Calculated properties

- calcium and germanium co-doped AlN, rocksalt phase, at 12.5% and 12.5% of the cation sites, respectively, no applied stress, one SQS realization with cell contents Al36Ca6Ge6N48: r²SCAN+rVV10 average QTAIM atomic charge of Al 2.52 e, average QTAIM atomic charge of Ge 2.09 e, average QTAIM atomic charge of Ca 1.39 e, average QTAIM atomic charge of N -2.33 e
- cyclohexa-1,3-diene on the Ir(211) surface, 1.09 nm² cell, chd: 1,3-cyclohexadiene: optB88-vdW//rev-vdW-DF2 (remark: not checked against measurements; a forced packing, past saturation) mean energy of adsorption per adsorbed species at 3.7 nm⁻² (more negative = stronger binding, zero = unbound) -1.69 eV